DFT results

Li<sub>5</sub>TlO<sub>4</sub> (No. 59) by r2SCAN -> r2SCAN-calculated ε<sub>inf</sub> 3.53
Ag<sub>3</sub>Al<sub>5</sub>S<sub>9</sub> (No. 1), no spin by r2SCAN+rVV10 -> atomic volume 21 A^3/atom
W<sub>2</sub>OsRh<sub>3</sub> (No. 31) by r2SCAN -> transport spin polarization (negative if minority spins dominate) 0.00 %, lowest intraband plasma frequency over all polarization directions 3.86 eV, largest principal plasma frequency 4.87 eV, resistivity scaling figure of merit ρ<sub>0</sub> × λ 11.0 10⁻¹⁶ Ω m², ρλ along the best axis 9.8 10⁻¹⁶ Ω m², product of bulk resistivity and mean free path along the least favourable axis 14.2 10⁻¹⁶ Ω m²
copper metasilicate (No. 189) by r2SCAN+U+rVV10 (remark: the magnetic order is undecided) -> total magnetic moment per atom 0.1 Bohr magnetons per atom
BaNb<sub>4</sub>O<sub>6</sub> (No. 123), He in an interstitial position by r2SCAN -> binding energy E<sub>b</sub> of one inserted He atom -1.36 eV, V(host + one He atom) − V(host) 3.2 Å^3, difference in total cell magnetic moment (with minus without one interstitial He atom) 0.00 μB
Lu<sub>2</sub>C (No. 166) by r2SCAN+D4 (remark: the magnetic order is undecided) -> total magnetic moment per atom 0.1 Bohr magnetons per atom
cubic BaSnO3 (Pm-3m) by HSE06 -> formation energy from the elements -2.3 eV per atom
ordered In<sub>0.875</sub>Al<sub>0.125</sub>As (No. 156) by HSE06 -> computed band gap E<sub>g</sub> 0.7 eV
In<sub>4</sub>TiSe<sub>2</sub>S<sub>6</sub> (No. 160) by r2SCAN+rVV10 -> atomic volume 24 A^3/atom
(NH4)3CsSn4F12 (P1), (001) surface by r2SCAN -> surface energy σ 0.2 J/m^2
BeAl<sub>2</sub>SiN<sub>4</sub> (No. 20), neutral N monovacancy by r2SCAN -> change in total supercell magnetisation on introducing a vacancy 1 μB
Y<sub>2</sub>W<sub>5</sub>O<sub>2</sub> (No. 139) by r2SCAN+rVV10 -> density 13.91 g/cm³, decomposition energy (negative if stable) 212 meV/atom, E<sub>coh</sub> 7.50 eV per atom, D(E<sub>F</sub>) 0.32 per eV per atom
Sm<sub>2</sub>MnScO<sub>6</sub>(112) surface (No. 2), on: anion by r2SCAN+U -> adsorption energy of atomic hydrogen on a surface anion -1.01 eV
Be<sub>2</sub>SiC<sub>2</sub> (No. 185) by r2SCAN -> total magnetic moment per atom 0.0 Bohr magnetons per atom
Hg<sub>2</sub>Mo<sub>3</sub>I<sub>7</sub>Cl (No. 2) by r2SCAN+rVV10 -> computed band gap E<sub>g</sub> 1.7 eV
AlTi3N4 (Pm-3m) by r2SCAN -> total magnetic moment per atom 0.0 Bohr magnetons per atom